{"compound": "monoclinic HfO2", "space_group": "P21/c, No. 14", "system": "Si–W complex (Si_Hf–W_Hf), charge +1, spin 1/2, about C1 symmetry, nucleus: Hf with 7 O at 2.06 to 2.28 Å, 3.43 Å from the atom with the most spin", "method": "r²SCAN on HSE06 geometries", "remark": "hardly checked against measurements for such a metal; the isotropic part lacks core polarization", "A_iso(¹⁷⁷Hf) [MHz]": 25.4, "¹⁷⁷Hf anisotropic hyperfine parameter b (A∥ = a + 2b) [MHz]": 0.57}